Simulation summary

crystal; symmetry; system; functional; remark; result
cubic diamond (C); -; substitutional yttrium, charge +2, spin 3/2, about C3v symmetry, nucleus: C with 3 C at 1.48 to 1.51 Å and 1 Y at 2.00 Å, with the most spin, mean of 3 alike; r²SCAN on HSE06 geometries; "the ground state is unsure; in a test radical the isotropic part was over 25% off the all-electron value"; "isotropic ¹³C hyperfine coupling constant 53.0 MHz; b(¹³C) (where A∥ = a + 2b) 23.3 MHz"
4H-SiC; P6_3mc, hexagonal; beryllium-aluminum pair (Be_Si–Al_Si), 4H polytype, charge 0, spin 1/2, on the hexagonal site of Si and the quasi-cubic site of Si, about Cs symmetry, nucleus: C with 3 Si at 1.86 to 1.87 Å and 1 Be at 2.10 Å, with the most spin, mean of 2 alike; DD-PBE0 on HSE06 geometries; "the ground state is unsure; may be spin-contaminated"; "isotropic ¹³C hyperfine coupling constant 39.0 MHz; b(¹³C) (where A∥ = a + 2b) 31.3 MHz; integrated spin magnetization in the atom's Voronoi volume 0.333 electrons"